Simulation summary

monoclinic HfO2 (P21/c), Sr on Hf's site, charge -1, spin 1/2, about C1 symmetry, nucleus: Hf with 7 O at 2.04 to 2.21 Å, 3.09 Å from the atom with the most spin by DFT-HSE06 (remark: this charge is never the stable one; the isotropic part lacks core polarization) → isotropic component of the ¹⁷⁷Hf hyperfine tensor -6.68 MHz, axial part (A∥ − A_iso)/2 of the ¹⁷⁷Hf hyperfine tensor -0.29 MHz
amorphous phase of In-Ga-Zn-O with 1:3:2 cation stoichiometry, O atom (bonded to 1 In, 2 Ga and 1 Zn; 2.63 Å from the defect) at an O vacancy (charge 0; the missing O was bonded to 1 In, 1 Ga and 2 Zn; nearest metals In at 1.5 Å, Zn at 1.8 Å, Ga at 2.0 Å, Zn at 2.5 Å and Ga at 3.6 Å) by LAK on r2SCAN geometries (remark: such values missed their lab check; a learned potential made the glass) → C_Q (e²qQ/h) of ¹⁷O -2.75 MHz
H2 on the Al/Rh-terminated (110) surface of RhAl at an initial H coverage of 13.8 atoms nm⁻², slab cell with a surface area of 1.01 nm² by RPBE//rev-vdW-DF2 (remark: a rough estimate, and no saddle) → energy for the molecule to squeeze through the adlayer, with the gas-phase molecule as zero 0.34 eV
breaking of the Si-N bond by H2PO4⁻(aq) in SiN_x modeled as the cluster Si(NH2)(OH)2-N(SiH3)2, 3 additional explicit water molecules, 1 M etchant, associative mechanism by r2SCAN-D4/SMD//B3LYP-D4 (remark: this method missed its lab check; the change with temperature is unreliable; probably overstates the barrier, as another protonated group would leave first; ωB97M-V's Si-N barriers are far below those from measured etch rates) → decadic logarithm of the Eyring–Polanyi rate per bond in s⁻¹ at 80 °C with etchant at 1 mol dm⁻³ 7.7, decadic logarithm of the Eyring–Polanyi rate per bond in s⁻¹ at 160 °C with etchant at 1 mol dm⁻³ 7.6
breaking of the Si-O bond in a cluster model of SiO2, Si(OH)F2-OSiH3, on reaction with HF in the aqueous phase, 6 additional explicit water molecules, 1 M etchant, associative mechanism by ωB97M-V/C-PCM//B3LYP-D4 (remark: this method missed its lab check) → ΔG of the reactant complex vs. separated reactants (25 °C) 30.1 kJ/mol, free energy of the Si–F bond-forming transition state TS1 relative to the isolated reactants at 25 °C 41.9 kJ/mol, Gibbs energy change from the separated reactants to the first intermediate (adduct) at 25 °C 9.8 kJ/mol, ΔG(separated reactants → adduct Int2) at 25 °C 34.8 kJ/mol, relative Gibbs energy of TS3 (Si-O scission, 25 °C, separated reactants = 0) 40.1 kJ/mol, Gibbs free energy of the product complex relative to the separated reactants at 25 °C 29.6 kJ/mol
cubic ZnTe, Ir_Zn center by r2SCAN+rVV10 → Bader charge of the Ir atom in charge state +2 -0.23 e, Bader charge of the Ir atom in charge state -1 -0.36 e, Bader charge of the Ir atom in charge state -2 -0.59 e
OH/H-terminated Si(100)-(2×1) (one of each per dimer, all OH on the same side of the dimer row), B atom (bonded to 3 C, and to O of the surface) of intact adsorbed BMe3, surface concentration Γ = 0.85 nm⁻² by r2SCAN+rVV10 (remark: the surface is metastable, as it has a lower form) → d_min(B–C) 1.60 angstrom, largest bonded B–C distance 1.61 angstrom, B–O bond length to the surface 1.76 angstrom, height above the topmost non-hydrogen atom of the adsorbate-free surface 1.4 angstrom
sinoite (Si2N2O), V_O–B_Si center, charge-state-specific ground-state geometry by DFT-HSE06 (remark: the supercell may bias an open shell's anisotropy; not checked against measurements) → ε(+1/0) − E_VBM at ΔV/V = -1.5% (hydrostatic) 2.815 eV, ε(+1/0) − E_VBM at ΔV/V = +1.5% (hydrostatic) 2.833 eV, (+1/0) charge transition level above the VBM at -2% biaxial strain in the (001) plane 2.865 eV, (+1/0) charge transition level above the VBM at +2% biaxial strain in the (001) plane 2.845 eV, (+1/0) charge transition level above the VBM at -1% strain under uniaxial stress along [100] 2.857 eV, (+1/0) charge transition level above the VBM at +1% strain under uniaxial stress along [100] 2.782 eV
TiSi2 (Fddd, no. 70), I_i center, I on the Si site with the host atom pushed off it, p(HI) = p(H2) = 1 bar, assuming no compound formation by PBEsol on rescaled r2SCAN geometries (remark: not checked against measurements; the small cell strains the interstitial, raising its energy) → log10 of the iodine solubility (atoms per host atom) at 100 °C -67.7, log10 of the iodine solubility (atoms per host atom) at 400 °C -40.1, log10 of the iodine solubility (atoms per host atom) at 800 °C -27.2
gas-phase dissociative ionization e⁻ + NbCl4(NEtMe) → NbCl3(NEtMe) + Cl⁺ + 2 e⁻ by B2GP-PLYP-D3(BJ)//ωB97X-D3(BJ) (remark: not checked against measurements) → thermochemical threshold at 0 K 16.07 eV
a-SiO2 (4.1 OH/nm²), band of the symmetric C-H stretch of CH3 bonded to C (2 modes per cell) at the reacting site after the step O-H* + SiMe3(NEt2) → O-SiMe2(NEt2)* + CH4, 1.5 nm² per periodic cell by rev-vdW-DF2 (remark: such values missed their lab check in r2SCAN+rVV10; one small patch, and a learned potential made the glass; the product may have lower forms) → intensity-weighted harmonic frequency ΣI_iω_i/ΣI_i 2946 cm⁻¹
amorphous phase of In-Ga-Zn-O with 4:2:3 cation stoichiometry, interstitial H (charge 0; as H on metal; nearest metals Zn at 1.7 Å, In at 2.4 Å, Zn at 3.0 Å, In at 3.2 Å and Zn at 3.2 Å) by DFT-HSE06 (remark: not checked against measurements; a learned potential made the glass; the structure isn't a minimum in HSE06) → energy relative to the average of the two neighboring charge states, positive if this configuration is never stable, with only the hydride counted at -1 2.01 eV
lone Sb adatom at a step of Rh(100) whose edge runs along a close-packed row by transition-state theory on RPBE with PBEsol's prefactor (remark: the same calculation in r2SCAN+rVV10 missed its lab check on barriers; the prefactor is assumed, and may be tenfold off) → Γ_ex per path for step descent at 25 °C 2.4e-10 s⁻¹, Γ_ex per path for step descent at 100 °C 6.5e-06 s⁻¹, Γ_ex per path for step descent at 250 °C 0.73 s⁻¹, Γ_ex per path for step descent at 400 °C 460 s⁻¹
cubic SrTiO3 (Pm-3m), K on Ti's site by DFT-HSE06 (remark: the host's gap is unsure) → E(-/3-) - E_VBM 1.38 eV, E_CBM - E(-/3-) 1.95 eV
amorphous gallium zinc oxide with an atomic Ga:Zn ratio of 1:2, O atom (bonded to 1 Ga and 3 Zn at 1.93 to 2.07 Å), non-defective cell, melt-quench realization 7 by HSE06 on r2SCAN geometries (remark: such values missed their lab check; a learned potential made the glass) → C_Q (e²qQ/h) of ¹⁷O -1.40 MHz
Mo (Im-3m), cleavage through a sheet of Ge on Mo sites in the (100) plane, 2.52 Ge per nm² or 1 per 4 primitive cells of the plane, neutral cell, cut between atomic planes 1.58 Å apart by RPBE on rescaled r2SCAN geometries (remark: not checked against measurements; may be of another magnetic state) → relaxed work of separation W_sep (both surfaces combined) 5.19 J/m2
bare (110)-oriented RuO2 surface, ordered monolayer of the carboxylic acid C5H10O2 (R-COOH → RCOO* + H*, R = butyl, H* on a surface anion) by BEEF-vdW on rev-vdW-DF2 geometries (remark: this kind of calculation missed its lab check; r2SCAN+rVV10's magnetism here may be an artefact; at one density or more, not every molecule is bonded to the surface; at one density or more, protons moved, so the layer isn't quite the equation's product; at one density or more, without spin, though the layer may be magnetic) → optimal packing density among 2.55, 3.4 and 5.1 (lowest energy per molecule) 2.55 molecules/nm²
amorphous gallium zinc oxide with an atomic Ga:Zn ratio of 1:5, O atom (bonded to 1 Ga and 3 Zn at 1.83 to 2.14 Å), non-defective cell, melt-quench realization 3 by DFT-r2SCAN (remark: such values missed their lab check; a learned potential made the glass) → C_Q (e²qQ/h) of ¹⁷O -2.55 MHz, asymmetry parameter η of the electric field gradient tensor 0.82
gaseous V(NtBu)H3, name: (tert-butylimido)trihydridovanadium by binary-encounter-Bethe (BEB) theory on Hartree-Fock orbitals with an ωB97M-V threshold (remark: not checked against measurements; its ionization threshold is unsure) → ⟨σ_ion v⟩ for Maxwellian electrons at kT_e = 2 eV 3.1e-16 m³/s, ⟨σ_ion v⟩ for Maxwellian electrons at kT_e = 3 eV 2.8e-15 m³/s, ⟨σ_ion v⟩ for Maxwellian electrons at kT_e = 5 eV 2e-14 m³/s, ⟨σ_ion v⟩ for Maxwellian electrons at kT_e = 10 eV 1.1e-13 m³/s
the reaction 5/3 AlH3(N(CH3)3)(g) + WCl5(g) → W(s) + 5/3 AlCl3(g) + 5/3 N(CH3)3(g) + 5/2 H2(g) by rev-vdW-DF2 (remark: this method missed its lab check, putting depositions too far uphill) → E_elec(products) − E_elec(reactants) -4.27 eV, reaction free energy at 200 °C with each gas at 1 bar -6.24 eV, reaction free energy at 300 °C with each gas at 1 bar -6.62 eV, reaction free energy at 400 °C with each gas at 1 bar -7.00 eV
InAs (F-43m) with B on 1.56% of the In sites (2.8×10²⁰ cm⁻³), periodic array of neutral dopants, at the undoped r2SCAN+rVV10 lattice, no spin-orbit coupling by TASK on r2SCAN geometries (remark: the same calculation in HSE06 missed its lab check) → calculated shift in bandgap energy from the undoped to the doped crystal (host-like band edges) -0.084 eV
reactant complex of the gas-phase ligand exchange Co(Me-amd)2 + Zn(C2H5)2 → Co(Me-amd)(C2H5) + Zn(Me-amd)(C2H5), quartet; Me-amd: N,N'-dimethylacetamidinate by ωB97X-D3(BJ) → ΔS with respect to the free reactants at 298 K and 1 bar -203.3 J/(mol K), sum of Hirshfeld charges on the atoms of the first reactant 0.17 e, net spin population on the first reactant fragment 3.00
monoclinic ZrO2, V_O–Ca_Zr center, charge 0, on the O site with 3 Zr at 2.05 to 2.16 Å, atom: Zr with 6 O at 2.03 to 2.16 Å, 2.3 Å from the defect by r2SCAN ΔSCF (remark: such values missed their lab check, which had only other elements) → Zr 3d core-electron binding energy shift (ΔCEBE) relative to the pristine lattice 0.20 eV, initial-state term of ΔE_B(Zr 3d) (defective minus perfect crystal) 0.18 eV, final-state relaxation contribution to the Zr 3d BE shift from the perfect-lattice value 0.02 eV
amorphous indium zinc oxide with an atomic In:Zn ratio of 2:1, O atom (bonded to 3 In and 1 Zn; 2.75 Å from the defect) at interstitial H (charge -1; as a hydroxyl; nearest metals In at 2.4 Å, In at 2.7 Å, In at 2.7 Å, In at 2.8 Å and Zn at 2.8 Å) by LAK on r2SCAN geometries (remark: such values missed their lab check; a learned potential made the glass; the structure isn't a minimum in HSE06; it may ionize in a larger cell; metals trap two of the electrons, and in HSE06 such forms are almost never as stable as charge +1) → C_Q (e²qQ/h) of ¹⁷O 1.80 MHz